{"compound": "monoclinic La2Pd3PtAgGa3", "space_group": "Cm", "system": "under biaxial strain of -2% in the (001) plane", "method": "DFT (PBEsol)", "density of states within about 0.4 eV of the Fermi level [states/eV per atom]": 0.496, "energy relative to the unstrained cell [meV/atom]": 3.893, "mean in-plane stress, positive in tension [GPa]": -2.033}
{"compound": "monoclinic ordered Ta0.25Nb0.75AsSe", "space_group": "C2", "system": "5 GPa", "method": "DFT (PBEsol)", "density of states within about 0.4 eV of the Fermi level [states/eV per atom]": 0.629}
{"compound": "rhombohedral IrSn", "space_group": "R-3m", "method": "hybrid DFT (HSE06)", "density of states within about 0.4 eV of the Fermi level [states/eV per atom]": 0.382}
{"compound": "TaV3B4", "space_group": "P-1", "method": "DFT (LDA)", "density of states within about 0.4 eV of the Fermi level [states/eV per atom]": 0.319}
{"compound": "trigonal Hf4TiNbN6", "space_group": "P3m1", "system": "under +5.4% shear between [0001] and [1-100]", "method": "LAK", "density of states within about 0.4 eV of the Fermi level [states/eV per atom]": 0.325}
{"compound": "monoclinic Mn3IrRhSe8", "space_group": "Cm", "method": "vdW-DF", "remark": "not the ground state", "density of states within about 0.4 eV of the Fermi level [states/eV per atom]": 0.357, "spin polarisation near the Fermi level [%]": 8.46, "largest spin moment on one atom [μB]": 4.187}
{"compound": "rhombohedral Ge3Sc2Se3Te3", "space_group": "R3m", "system": "1 GPa", "method": "rev-vdW-DF2", "density of states within about 0.4 eV of the Fermi level [states/eV per atom]": 0.251}
{"compound": "orthorhombic Y4GeBiSe2", "space_group": "Imma", "system": "under biaxial strain of -2% in the (001) plane", "method": "DFT (r2SCAN)", "density of states within about 0.4 eV of the Fermi level [states/eV per atom]": 0.262, "energy relative to the unstrained cell [meV/atom]": 12.74, "mean in-plane stress, positive in tension [GPa]": -3.995}